Computed values

Calculations on the initial uptake of bis(cyclopentadienyl)dihydridomolybdenum with no inhibitor on bare Mo(110) surface relative to amorphous SiO2 with 4.1 OH nm⁻² (precursor at 10 Pa) with transition-state theory on optB88-vdW//r2SCAN+rVV10 (no better than guessing on published processes) (remark: r2SCAN+rVV10 missed its lab check on sticking probabilities; first steps on ideal surfaces, not a film's selectivity; one patch of a glass that a learned potential made; the limits are for a further step that takes 1 s or no time; the slab has a lower form; this approach missed its lab check on selectivity; uptake on Mo(110) may be too high; uptake on SiO2 may be too high) yield a minimum log10 ratio of the uptake rate on Mo(110) to that on SiO2 at 150 °C of 0.0, a minimum log10 ratio of the uptake rate on Mo(110) to that on SiO2 at 250 °C of 1.1, an upper limit of log10 of the uptake rate on Mo(110) over that on SiO2 at 150 °C of 2.9 and an upper limit of log10 of the uptake rate on Mo(110) over that on SiO2 at 250 °C of 3.2.